Simulation summary

monoclinic AgPt2Si (C2/m, monoclinic) by hybrid DFT (HSE06) (remark: doubtful: it includes the strain energy of another functional's geometry) → E_f -0.38 eV per atom
hexagonal Y3TiB8 (P6/mmm, hexagonal) by MS-B86bl (remark: doubtful: it includes the strain energy of another functional's geometry) → E_f -0.64 eV per atom
tetragonal Pt2CuAl (I4/mmm, tetragonal) by GAM → E_f -0.65 eV per atom
tetragonal Ti4IrZn (P4/mmm, tetragonal) by DFT (LDA) → E_f -0.46 eV per atom